First-principles data

W(110) (bare) against a-Si3N4 terminated by NH2 at 4.3 per nm² and NH at 4.3 per nm², initial uptake of Mo(CO)6 after the inhibitor (dimethylamino)trimethylsilane (100 Pa; a full layer wherever it stays), precursor pressure at the surface 10 Pa by transition-state theory on rev-vdW-DF2//r2SCAN+rVV10 (no better than guessing on published processes) (remark: this method missed its lab check on sticking probabilities; first steps on ideal surfaces, not a film's selectivity; one patch of a glass that a learned potential made; the slab has a lower form; this approach missed its lab check on selectivity; uptake on W(110) is rough) → log10 of the uptake selectivity for W(110) over Si3N4 (ratio of rates) at 150 °C 8.8, log10 of the uptake selectivity for W(110) over Si3N4 (ratio of rates) at 250 °C 6.8, log10 of the uptake selectivity for W(110) over Si3N4 (ratio of rates) at 350 °C 5.4